{"compound": "InZrS3Cl", "space_group": "P21/m", "system": "start: r²SCAN", "method": "GW (G₀W₀@r2SCAN)", "computed band gap [eV]": 2.42}
{"compound": "Ba2LaNbO6", "space_group": "C2/m", "method": "GW (G₀W₀@r2SCAN)", "computed band gap [eV]": 4.87}
{"compound": "ThCoAl", "space_group": "C2/m", "method": "PBEsol", "computed band gap [eV]": 0.00}
{"compound": "YInS2", "space_group": "R-3m", "system": "start: r²SCAN", "method": "GW (G₀W₀@r2SCAN)", "computed band gap [eV]": 1.92}
{"compound": "(HF)4(NO2F)", "space_group": "P1", "method": "HSE06", "computed band gap [eV]": 6.75}
{"compound": "AgOCN (silver cyanate)", "space_group": "P21/m", "method": "HSE06", "computed band gap [eV]": 4.44}
{"compound": "Sn2OClF", "space_group": "Cmme", "method": "HSE06", "computed band gap [eV]": 2.58}
{"compound": "PSBr", "space_group": "P21/c", "method": "r2SCAN+D4", "computed band gap [eV]": 2.56}
{"compound": "Al2Te5", "space_group": "C2/m", "method": "HSE06", "computed band gap [eV]": 1.43}
{"compound": "CaC4O4 (calcium squarate)", "space_group": "C2/m", "method": "DD-r2SCANH", "computed band gap [eV]": 5.41}
{"compound": "NaBeAs", "space_group": "P63/mmc", "method": "HSE06", "computed band gap [eV]": 1.96}
{"compound": "Ag2HgO2", "space_group": "C2/c", "method": "HSE06", "computed band gap [eV]": 1.18}